Computed values

r2SCAN ΔSCF on HSE06 geometries run on nitrided SiO2 on Si(001), Si atom (bonded to 1 O at 1.64 Å and 3 Si at 2.35 to 2.41 Å; bonded to the added O; 1.3 Å into the Si from the interface) at a Si dangling bond (backed by three Si) with added OH (charge 0; 0.1 Å into the Si from the interface) in a stack (remark: atoms' shifts narrowly missed their lab check; one small model of the interface; the frozen core made Si's shifts 12% too large in test molecules) finished: core-level Si 2p binding-energy shift (relative to the mean line inside the Si without the defect) = 0.79 eV
HSE06 ΔSCF run on Hf₀.₅Zr₀.₅O₂/SiO₂ on a (001)-oriented silicon substrate, Si atom (bonded to 4 O at 1.61 to 1.64 Å; 4.3 Å from the defect's centre; 2.5 Å into the amorphous SiO2 from the Si/SiO2 interface at the channel's lower face) at interstitial H (charge -1; 1.8 Å into the amorphous SiO2 from the SiO2/Hf0.5Zr0.5O2 interface nearest the channel's lower face) in a stack (remark: atoms' shifts narrowly missed their lab check; one small model of the interface; the frozen core made Si's shifts 12% too large in test molecules) finished: core-level Si 2p binding-energy shift (relative to the same atom without the defect) = -0.44 eV
PBEsol ΔSCF on HSE06 geometries run on HfO₂/SiO₂ on a (001)-oriented silicon substrate, Si atom (bonded to 1 O at 1.68 Å and 3 Si at 2.39 to 2.54 Å; 1.3 Å from the defect's centre; 0.4 Å into the Si from the Si/SiO2 interface at the channel's lower face) at an O vacancy (charge 0; 0.2 Å into the Si from the Si/SiO2 interface at the channel's lower face) in a stack (remark: atoms' shifts narrowly missed their lab check; one small model of the interface; the frozen core made Si's shifts 12% too large in test molecules) finished: core-level Si 2p binding-energy shift (relative to the same atom without the defect) = -0.63 eV, initial-state part of the Si 2p shift (relative to the same atom without the defect) = -0.23 eV, final-state (screening) part of the Si 2p shift (relative to the same atom without the defect) = -0.40 eV
HSE06 ΔSCF run on SiO2 on 4H-SiC(1-100), Si atom (bonded to 1 H at 1.74 Å and 4 C at 1.89 to 1.95 Å; bonded to the added H; 4.7 Å into the 4H-SiC from the interface) at interstitial H (charge -1; 5.5 Å into the 4H-SiC from the interface) in a stack (remark: atoms' shifts narrowly missed their lab check; one small model of the interface; the frozen core made Si's shifts 12% too large in test molecules) finished: core-level Si 2p binding-energy shift (relative to the same atom without the defect) = -0.63 eV
PBEsol ΔSCF on r2SCAN geometries run on HfSiO4 in I41/amd, P on Si's site next to Si on Hf's site, charge +1, atom: Si with 5 O at 1.75 to 1.88 Å and 1 Si at 2.56 Å, part of the defect (remark: such values missed their lab check; the frozen core may make Si's shifts 10 to 20% too large) finished: core-level Si 2p binding-energy shift (relative to the perfect crystal) = 2.51 eV
HSE06 ΔSCF run on Si₀.₇₅Ge₀.₂₅(001)/SiO₂ heterostructure with the Si₀.₇₅Ge₀.₂₅ epitaxially strained to Si, Si atom (bonded to 3 Si at 2.32 to 2.37 Å and 1 Ge at 2.41 Å; 3.9 Å from the defect's centre; 6.3 Å into the Si0.75Ge0.25 from the interface) at a Ge vacancy (charge -2; 6.3 Å into the Si0.75Ge0.25 from the interface) in a stack (remark: atoms' shifts narrowly missed their lab check; one small model of the interface; the alloy is an ordered stand-in; the frozen core made Si's shifts 12% too large in test molecules) finished: core-level Si 2p binding-energy shift (relative to the same atom without the defect) = -0.84 eV
r2SCAN ΔSCF run on Mo(110)/a-SiO₂/Mo(110) stack with 1.8 extra O atoms per nm², Si atom (bonded to 3 O at 1.64 to 1.70 Å and 1 N at 1.74 Å; bonded to the added N; 3.0 Å into the amorphous SiO2 from the electrode's outer plane) at N on O's site (1.5 Å outside the electrode's outer plane) in a stack (remark: atoms' shifts narrowly missed their lab check; one small model of the interface; the stack has a lower, rebuilt form; the shift's zero is unsure by a few tenths of an eV; the frozen core made Si's shifts 12% too large in test molecules) finished: core-level Si 2p binding-energy shift (relative to the mean line 3 to 5.5 Å from the metal in the amorphous SiO2 without the defect) = -1.12 eV
HSE06 ΔSCF run on SiO₂-on-GaN heterostructure with (11̄00) substrate orientation, Si atom (bonded to 2 O at 1.60 to 1.61 Å, 1 N at 1.84 Å and 1 Si at 2.48 Å; 1.5 Å from the defect's centre; 0.9 Å into the amorphous SiO2 from the interface) at an O vacancy (charge 0; 1.4 Å into the amorphous SiO2 from the interface) in a stack (remark: atoms' shifts narrowly missed their lab check; one small model of the interface; the frozen core made Si's shifts 12% too large in test molecules) finished: core-level Si 2p binding-energy shift (relative to the same atom without the defect) = -0.63 eV